We ran HSE12s on BaNbS3 (Pm-3m) (biaxially strained by +0.5% in the (001) plane) and found that its calculated E_gap is 0.00 eV.
When gadolinium orthovanadate (GdVO4) (I41/amd) (-2.4% axial strain in the [001] direction) is calculated with MVS, the largest single-site spin moment (m_max) is 6.743 μ_B.
When Cr3Si-type triniobium aluminide is calculated with WC, the V/N is 17.2 Å³/atom.
We ran DFT (LDA) on PbAs2S4 (R-3m) and found that its harmonic average of the effective mass of holes over crystal directions is 0.229 m_e, its G_Hill is 37.87 GPa, its E_Hill is 92.56 GPa, its elastic constant C11 is 123.8 GPa and its elastic constant C12 is 32.61 GPa.
When Mg2Pt2Ga (Immm) is calculated with PET-MAD-S 1.6 (machine-learned potential), the formation enthalpy is -0.85 eV/atom.
When Lu2Fe2O3Se2 (I4/mmm) is calculated with hybrid DFT (HSE06), the magnetization M is 0.89 μB/atom.
When Co6Mn5Fe (C2/m) is calculated with MACE-MPA-0 (machine-learned potential) (remark: without LO-TO splitting), the maximum zone-center phonon frequency (no LO-TO splitting) is 204 cm⁻¹.
When Ag2CuIn (P3m1) (at 12 GPa) is calculated with DFT (PBEsol), the V/N is 15.4 Å³/atom.
When Ni2Ag2In5Bi (P3m1) (-1.5% biaxial strain in the (0001) plane) is calculated with DFT (r2SCAN), the lattice parameter a is 4.468 Å, the unit-cell parameter c is 12.09 Å, the mass density is 8.865 g cm⁻³, the average nearest-neighbor distance is 2.749 Å, the minimum first-shell distance around In is 2.591 Å and the d_max from In to its first coordination shell is 3.478 Å.
When AuSi (P63/mmc) is calculated with HISS+SOC, the V/N is 17.5 Å³/atom.
We ran DFT (PBEsol) on MgGaSbS (R3m) and found that its formation enthalpy is -0.67 eV/atom.
We ran GFN1-xTB (tight binding) on PbSiGe6 (I-4) (-2.25% biaxial strain in the (110) plane) and found that its V/N is 25.1 Å³/atom.